(CH3)2NNH2 adsorbed on Mo(110) precovered with 2.9 (CH3)3CN per nm², 1.75 nm² cell; optB88-vdW//rev-vdW-DF2 (remark: the same calculation in rev-vdW-DF2 missed its lab check on clean surfaces); E_ad (negative = bound): -0.62 eV
CH3 adsorbed on Co/Si-terminated CoSi(100) precovered with 20.5 Co per nm², 1.17 nm² cell; optB88-vdW//rev-vdW-DF2 (remark: the same calculation in rev-vdW-DF2 missed its lab check on clean surfaces); E_ad (negative = bound): -2.27 eV; ΔE_ads relative to the clean surface (positive = weaker adsorption): -0.04 eV
N₂(ads) on Ru(0001) at a preadsorbed dmpd coverage of 1.3 nm⁻², 1.59 nm² cell, dmpd: 2,4-dimethylpentadienyl; RPBE//rev-vdW-DF2 (remark: the same calculation in rev-vdW-DF2 missed its lab check on clean surfaces); E_ad (negative = bound): -0.29 eV
SiMe3(NMe2) adsorbed on β-Si3N4(0001) with 6.0 Si-H and 6.0 NH per nm², coverage 0.67 × 10¹⁴ cm⁻², molecular state; ωB97M-V//r2SCAN+rVV10 (remark: not checked against measurements); energy of adsorption, negative when adsorption is favorable: -0.67 eV
Si₂Cl₆ on m-HfO₂(1̄11) bearing 2.3 singly coordinated OH, 2.3 bridging OH and 2.3 molecular H₂O per nm², coverage 0.76 × 10¹⁴ cm⁻², molecular state; r2SCAN+rVV10 (remark: not checked against measurements; at best metastable, as a reacted form is lower in r2SCAN+rVV10; a bond of the surface opens); energy of adsorption, negative when adsorption is favorable: -1.77 eV
Ir(CH₂CHCH₂)(CO)₃ adsorbed on NH-precovered Ir(111) with 5.6 NH per nm², lateral cell area: 1.61 nm²; optB88-vdW//rev-vdW-DF2 (remark: the same calculation in rev-vdW-DF2 missed its lab check on clean surfaces; a bond is so stretched that an adsorbate may be little more than its pieces; a ligand is bound by another atom than usual; the layer rearranges into a higher form than its reference, and a lower one may exist; an adsorbed state may be short-lived; the layer has a lower arrangement that the search missed; the search may have missed a lower arrangement of the layer); E_ad (negative = bound): -2.73 eV
HCl adsorbed on the Ru/Si-terminated (110) facet of RuSi with CsCl-type structure at an P precoverage of 6.2 per nm², lateral cell area: 0.97 nm²; optB88-vdW//rev-vdW-DF2 (remark: the same calculation in rev-vdW-DF2 missed its lab check on clean surfaces); E_ad (negative = bound): -0.31 eV
CH₃Cl adsorbed on Al-terminated D023-ZrAl₃(110); optB88-vdW//rev-vdW-DF2 (remark: the same calculation in rev-vdW-DF2 missed its lab check); E_ad (negative = bound): -0.40 eV; energy of formation from CH₄(g), HCl(g) and H₂(g): 0.42 eV
EtOH adsorbed on α-cristobalite SiO2(101) with 4.9 NH2 per nm², coverage 0.61 × 10¹⁴ cm⁻², molecular state; rev-vdW-DF2//r2SCAN+rVV10 (remark: not checked against measurements; the surface is metastable, as it has a lower form); energy of adsorption, negative when adsorption is favorable: -0.61 eV
SiCl₃CH₃_ads on cobalt (0001); rev-vdW-DF2 (remark: this method missed its lab check); E_ad (negative = bound): -0.47 eV; formation energy with CH₄(g), SiH₄(g), HCl(g) and H₂(g) as reference species: -2.85 eV
octafluorocyclobutane adsorbed on GaN(0001), with OH on three in four of the top Ga atoms and H2O on the rest, coverage 0.95 × 10¹⁴ cm⁻², molecular state; rev-vdW-DF2//r2SCAN+rVV10 (remark: not checked against measurements; the slab has an unscreened polarization field; the surface is metastable, as it has a lower form); energy of adsorption, negative when adsorption is favorable: -0.27 eV
CH₃CH₂I on rhodium(111) with a Me-amd precoverage of 2.5 per nm², 1.57 nm² cell, Me-amd: N,N'-dimethylacetamidinate; optB88-vdW//rev-vdW-DF2 (remark: the same calculation in rev-vdW-DF2 missed its lab check on clean surfaces); E_ad (negative = bound): -1.10 eV
SiMe3Cl adsorbed on bare Ge(111), with adatoms and rest atoms (2×2), coverage 0.60 × 10¹⁴ cm⁻², molecular state; RPBE-D3//r2SCAN+rVV10 (remark: the same calculation in r2SCAN+rVV10 missed its lab check); energy of adsorption, negative when adsorption is favorable: -0.41 eV
Si₃H₈ adsorbate on Ni/Si-terminated NiSi(111) with a preadsorbed Me-amd density of 1.9 nm⁻², 1.54 nm² cell, Me-amd: N,N'-dimethylacetamidinate; rev-vdW-DF2 (remark: this method missed its lab check on clean surfaces; the layer rearranges into a higher form than its reference, and a lower one may exist; an adsorbed state may be short-lived; it may split as it lands; the search may have missed a lower arrangement of the layer); E_ad (negative = bound): -0.49 eV
TiI₄ adsorbed on the Si-terminated (111) face of C54-type TiSi₂ after preadsorption of 17.6 H atoms per nm², lateral cell area: 1.36 nm²; optB88-vdW//rev-vdW-DF2 (remark: the same calculation in rev-vdW-DF2 missed its lab check on clean surfaces; the surface itself rearranges; it may split as it lands; the layer has a lower arrangement that the search missed; the search may have missed a lower arrangement of the layer; may include a further rebuilding of the surface); E_ad (negative = bound): -0.76 eV
H2 adsorbed on bare Ni(111), coverage 1.20 per nm², intact; vdW-DF2 (remark: the same calculation in r2SCAN+rVV10 missed its lab check; partly dissociated, with a bond stretched by over 18%; at best metastable, as a reacted form is lower in r2SCAN+rVV10); energy of adsorption, negative when adsorption is favorable: 0.04 eV
atomic Br adsorbed on Al-terminated Al3Ti(110) precovered with 5.7 Al(CH3) per nm², 1.4 nm² cell; RPBE//rev-vdW-DF2 (remark: the same calculation in rev-vdW-DF2 missed its lab check on clean surfaces; an adsorbed state may be short-lived; the layer has a lower arrangement that the search missed; the search may have missed a lower arrangement of the layer); E_ad (negative = bound): -2.67 eV; ΔE_ads relative to the clean surface (positive = weaker adsorption): 0.16 eV
Cl-covered (3.0 atoms/nm²), Al/Rh-terminated RhAl(110) surface with one F adatom added, lateral cell area: 1.01 nm²; optB88-vdW//rev-vdW-DF2 (remark: the same calculation in rev-vdW-DF2 missed its lab check on clean surfaces); E_ad (negative = bound): -4.89 eV; ΔE_ads relative to the clean surface (positive = weaker adsorption): -0.13 eV
SiH2(NHtBu)2 adsorbed on Si(100)-(2×1), with one NH2 and one H on each dimer, and every NH2 on the same side of the row, coverage 0.42 × 10¹⁴ cm⁻², molecular state; ωB97M-V//r2SCAN+rVV10 (remark: not checked against measurements); energy of adsorption, negative when adsorption is favorable: -0.73 eV
CH₂CNH on Al-terminated NiAl(100); optB88-vdW//rev-vdW-DF2 (remark: the same calculation in rev-vdW-DF2 missed its lab check); E_ad (negative = bound): -3.46 eV; energy of formation from CH₄(g), NH₃(g) and H₂(g): 0.77 eV
Al(CH₃CH(CH₂)CH₃)3/RuAl(100) (Al-terminated); RPBE//rev-vdW-DF2 (remark: the same calculation in rev-vdW-DF2 missed its lab check); E_ad (negative = bound): 0.21 eV
atomic N adsorbed on fluorinated hexagonal La2O3(0001), with 15.0 F per nm², coverage 0.83 per nm²; rev-vdW-DF2//r2SCAN+rVV10 (remark: not checked against measurements; one of several forms of this termination; the surface is metastable, as it has a lower form; a bond of the surface opens); energy of adsorption, negative when adsorption is favorable: -2.29 eV; adsorption energy E_ads, with ½ E(N₂) as the adsorbate reference: 2.87 eV
atomic N adsorbed on hydroxylated monoclinic ZrO2(-111), with 2.3 terminal OH, 2.3 bridging OH and 2.3 H2O per nm², surface coverage 0.75 /nm²; rev-vdW-DF2//r2SCAN+rVV10 (remark: not checked against measurements; at best metastable, as a reacted form is lower in r2SCAN+rVV10; a bond of the surface opens); energy of adsorption, negative when adsorption is favorable: -1.90 eV; adsorption energy E_ads, with ½ E(N₂) as the adsorbate reference: 3.25 eV
SiH2(NHtBu)2 adsorbed on chlorinated rutile TiO2(110), with 2.6 terminal Cl and 2.6 bridging Cl per nm², coverage 0.44 per nm², intact; RPBE-D3//r2SCAN+rVV10 (remark: not checked against measurements; depends on the slab's thickness; at best metastable, as a reacted form is lower in r2SCAN+rVV10; a bond of the surface opens); energy of adsorption, negative when adsorption is favorable: -1.27 eV